Compound  Symmetry  Method  Average DOS within approximately ±0.4 eV of the Fermi level [states/eV per atom]
Ga₅Pd₂Sr  Immm  DFT (PBEsol)  0.318
Rh₃W  P6₃/mmc  WC  0.715